Q: What does DFT-PBEsol give for Ni$_{3}$Sn$_{2}$Bi$_{2}$ (C2/m, monoclinic) (-3% biaxial (010) strain at constant perpendicular cell length)?
A: The density of states N(E) averaged over approximately E$_{F}$ ± 0.2 eV is 0.403 states/eV per atom, the ΔE vs. the undeformed cell is 24.86 meV atom⁻¹ and the mean in-plane stress σ$_{∥}$ (positive = tensile) is -7.702 GPa.

Q: What does DFT-PBE give for Sr$_{2}$AgAuAs$_{2}$ (P-6m2, hexagonal)?
A: The density of states N(E) averaged over approximately E$_{F}$ ± 0.2 eV is 0.031 states/eV per atom.

Q: What does DFT-PBE give for a sheet of ZrSnSe4 (+1% uniaxial strain in its plane, at right angles to a shortest lattice vector)?
A: The density of states N(E) averaged over approximately E$_{F}$ ± 0.2 eV is 0.194 states/eV per atom.

Q: What does DFT-PBE give for Ga$_{2}$NP (P3m1, trigonal) ((0001) biaxial strain, ε = -1%)?
A: The density of states N(E) averaged over approximately E$_{F}$ ± 0.2 eV is 0.089 states/eV per atom, the ΔE vs. the undeformed cell is 2.269 meV atom⁻¹ and the mean in-plane stress σ$_{∥}$ (positive = tensile) is -2.209 GPa.